Calculated properties

* Hf<sub>3</sub>Mn<sub>4</sub>Ta (space group P4/mmm, No. 123): MACE-MPA-0 (machine-learned potential) lowest zone-center optical phonon frequency (negative if imaginary) 59.54 cm-1
* HgN<sub>3</sub> (mercurous azide) (space group P2<sub>1</sub>/c, No. 14), under 2 GPa: rev-vdW-DF2 average electron effective mass 1.34 mₑ
* HgK<sub>2</sub>SiTe<sub>4</sub> (space group I-42m, No. 121): SevenNet-0 (machine-learned potential) V/N 35.0 Å³ per atom
* InPTeZn (space group R3m, No. 160), at the lattice parameters of ZnInPSe: N12 single-crystal elastic constant C33 141.6 GPa, single-crystal elastic constant C44 22.95 GPa, Poisson's ratio (Voigt–Reuss–Hill average) 0.361, longitudinal wave velocity of the polycrystalline aggregate 4.686 km s⁻¹, transverse wave speed c<sub>T</sub> in a polycrystalline solid 2.187 km s⁻¹, θ<sub>D</sub> from the mean sound velocity 254.4 K
* Br<sub>2</sub>La<sub>2</sub>Sn (space group R-3m, No. 166): HSE06+D3 V/N 36.3 Å³ per atom
* Ta3NbMo4 (space group P4/mmm): rSCAN DOS within ~0.2 eV of E<sub>F</sub> 0.650 states/eV per atom
* Ti3VAl2N2 (space group P3m1): r²SCAN lattice constant a 2.945 Å, length of lattice vector c 13.51 Å, crystallographic density D<sub>x</sub> 4.525 g/cm^3, nearest-neighbor distance averaged over all atoms 2.234 Å
* Ca4Pd3PtZn2 (space group C2): GGA-PBEsol θ<sub>D</sub> from the mean sound velocity 266.1 K
* C<sub>3</sub>Sn<sub>2</sub> (space group Imma, No. 74): rVV10 V/N 19.5 Å³ per atom
* CrCuTa<sub>2</sub> (space group P4/mmm, No. 123): HSE06 formation energy 0.26 eV atom⁻¹
* TiNiCu2 (space group P4/nmm): EAM (force field) (remark: doubtful: it relaxed to a cell whose proportions differ from the given one's by over 8%) single-crystal elastic constant C11 114.9 GPa, single-crystal elastic constant C12 117.7 GPa, single-crystal elastic constant C13 96.82 GPa, single-crystal elastic constant C33 119.9 GPa, single-crystal elastic constant C44 76.84 GPa
* GeP<sub>8</sub>Sn<sub>3</sub>Sr<sub>8</sub> (space group P1, No. 1), at the lattice parameters of Ba<sub>8</sub>Sn<sub>3</sub>GeP<sub>8</sub>: r2SCANh calculated lowest direct band-gap energy E<sub>dir</sub> 1.206 eV